Simulation summary

crystal & space group & system & method & remark & result \\
\hline
O vacancy in amorphous In–Sc–O with a cation ratio In:Sc of 5:1 & - & sample of 10 electron-trapping sites, Fermi energy at the conduction band edge & r2SCAN & a learned potential made the glass; not checked against measurements & share of sites whose stable charge is +2 100 % \\
amorphous Ta2O5 with 4.7 OH per nm² & - & etch step *Ta + *OH + HI(g) → *Ta-I + H2O(g) (HI turning OH into H2O), at a site with one Ta that starts bonded to O at 1.86, O at 1.90, O at 1.93, O at 1.97, O at 2.16 and O at 2.17 Å, 1.27 nm² cell & HSE06-D3(BJ)//r2SCAN+rVV10 & not checked against measurements; a higher saddle may lie on the way; one patch of a glass that a learned potential made; the saddle covers only a later part of the step; the saddle covers only part of the step; the surface is metastable, as it has a lower form & reverse barrier (from the adsorbed products) 0.06 eV \\
CoSi2 & Fm-3m, #225 & V_Co–H complex, H coordination: 2 Si, incl. E_f(V_Co) vs. elemental Co, H source: H2 gas & r2SCAN & not checked against measurements & solution energy (without zero-point energy) 2.61 eV; solution energy (with zero-point energy) 2.63 eV \\
In-Ga-Zn oxide (amorphous, 2:3:1 metal atomic ratio) & - & Ga atom (with a share of the trapped electrons; neighbours O at 1.89, 1.91 and 1.96 Å; nearest metal Ga at 2.49 Å; 2.65 Å from the defect) at interstitial H (charge -1; as a hydroxyl; nearest metals In at 2.3 Å, Ga at 2.5 Å, Ga at 2.6 Å, Ga at 2.7 Å and Zn at 3.0 Å) & LAK on r2SCAN geometries & such values missed their lab check; a learned potential made the glass; metals trap two of the electrons, and in HSE06 such forms are almost never as stable as charge +1; includes a lasting rearrangement of the glass & quadrupole coupling C_Q of ⁷¹Ga -24.5 MHz; field-gradient asymmetry η 0.28 \\
SiCl3 adsorbed on Si-terminated PtSi(011) (axes b < a < c) precovered with 10.1 Pt per nm² & - & 1.58 nm² surface supercell & r2SCAN+rVV10//rev-vdW-DF2 & the same calculation in rev-vdW-DF2 missed its lab check on clean surfaces; an adsorbed state may be short-lived & formation energy (against HCl(g), SiH4(g) and H2(g)) -5.01 eV; change in adsorption energy from the clean surface (positive if weaker) -1.25 eV \\
pristine Al(111) & - & surface Al atom (bonded to 9 Al, and to B of the adsorbate; level with the adsorbate-free surface's top heavy atom; one of 2 alike) beside the adsorbed product of the step BCl3 → BCl2* + Cl*, surface coverage 0.91 nm⁻² & PBEsol ΔSCF on r2SCAN+rVV10 geometries & its lab check passed, but had no case like this; the product may have lower forms & core-level Al 2p3/2 binding energy (from the Fermi level, calibrated to one measured line) 72.48 eV; core-level Al 2p3/2 binding-energy shift (relative to the substrate's own line) -0.16 eV \\
freestanding ZnO thin film with (100) surfaces and 8 cation layers derived from the Fm-3m rocksalt structure & - & cell: 2×2, cell area: 36 Å², H2O uptake: 2 per face per cell & LDA on r2SCAN+rVV10 geometries & not checked against measurements; sensitive to the arrangement of H & magnitude of the difference between its faces' vacuum levels 0.01 eV \\
clean GaP(110) & - & reaction N (adatom) + P (top layer) → N (top layer) + P (adatom) (incorporation of an adatom), 1.25 nm² cell & rev-vdW-DF2//r2SCAN+rVV10 & not checked against measurements; includes a rearrangement of the surface & incorporation energy (negative if favourable) -0.25 eV \\